{"compound": "cubic La2Hf2O7 (110) with a tetragonal VNi3 (101) overlayer", "method": "r2SCAN+rVV10", "remark": "this method failed a lab check: work of separation", "work of separation [J/m²]": 1.59}
{"compound": "NbS2/single-layer SnS2 junction", "method": "r2SCAN+rVV10 with HSE06 band edges", "remark": "this method failed a lab check: a barrier's change between two contacts, against spectra", "electron barrier [eV]": 1.22, "hole barrier [eV]": 1.25}